Simulation summary

amorphous La2Si2O7, reaction Si-O + NH3 → Si-NH2 + H-O of one molecule with one Si-O bond, at one 1.71 Å bond picked as typical, with the attacked Si bonded to 4 O, and the leaving O to 2 Si and 1 La at angles of 88° and 127° to the bond / rev-vdW-DF2 on r2SCAN+rVV10 geometries (remark: not checked against measurements; a learned potential made the glass; other bonds change too; the search is unsure in glasses with a metal; includes a lasting rearrangement of the glass) / ΔE(free molecule + empty glass → pre-reaction complex): 0.64 eV
BPSG (Si28B6P4O75 model, Si:B:P = 14:3:2), reaction Si-O + CH3OH → Si-OCH3 + H-O of one molecule with one Si-O bond, one 1.64 Å bond screened for low product energy, nearest neighbours 4 O for the attacked Si and 1 P plus 1 Si for the leaving O, whose bond angle is 137° / rev-vdW-DF2 on r2SCAN+rVV10 geometries (remark: not checked against measurements; the glass is a bond-switching model) / ΔE(free molecule + empty glass → pre-reaction complex): -0.55 eV
amorphous GeSe2, reaction Se-Se + HCl → Se-Cl + H-Se of one molecule with one Se-Se bond, at one 2.4 Å bond picked for a low transition state, with the attacked Se bonded to 1 Ge and 1 Se, and the leaving Se to 1 Ge and 1 Se at an angle of 94° to the bond / rev-vdW-DF2 on r2SCAN+rVV10 geometries (remark: not checked against measurements; a learned potential made the glass) / ΔE(free molecule + empty glass → pre-reaction complex): 0.14 eV
amorphous ZrSiO4, reaction Zr-O + NH3 → Zr-NH2 + H-O of one molecule with one Zr-O bond, at one 1.93 Å bond picked for a low transition state and for a low product, with the attacked Zr bonded to 7 O, and the leaving O to 2 Zr at an angle of 116° to the bond / PBE0-D3(BJ) on r2SCAN+rVV10 geometries (remark: not checked against measurements; a learned potential made the glass; other bonds change too; the search is unsure in glasses with a metal) / ΔE(free molecule + empty glass → pre-reaction complex): -0.87 eV